Calculated properties

Q: What does rev-vdW-DF2 give for CaYAu2Sn2 (P-3m1)?
A: The N(E) within ~0.2 eV of E_F is 0.544 states/eV per atom.

Task: estimate the TM result for Pt2 S1 Se5 Sn1 (P3m1, No. 156) (biaxially strained by +3% in the (0001) plane, cell otherwise fixed).
Answer: N(E) within ~0.2 eV of E_F 0.118 states/eV per atom